Calculated properties

Q: What does HSE06 hybrid DFT give for Tl3La2US6 (space group C2/m)?
A: The calculated E_g^dir is 1.54 eV.

Q: What does HSE06 hybrid DFT give for Cs2LiAuCl6 (space group I4/mmm)?
A: The calculated E_g^dir is 2.50 eV, the calculated band gap including spin-orbit coupling is 2.31 eV and the calculated minimum vertical band gap in the presence of SOC is 2.54 eV.

Task: estimate the r2SCAN+rVV10 result for K3Er3NpS8 (space group R-3m) (remark: 4f levels left out).
Answer: calculated E_g^dir 1.62 eV

Q: What does HSE06 hybrid DFT give for KNiFe2Br8 (space group P1)?
A: The calculated E_g^dir is 1.48 eV.